When V_O in a-In-Zn-O (In:Zn = 1:3) is calculated with HISS + transition-state theory with r²SCAN prefactors (remark: a learned potential made the glass; not checked against measurements), the SD over samples of the activation energy for defect diffusion (charge +2, 100–400 °C) is 0.23 eV.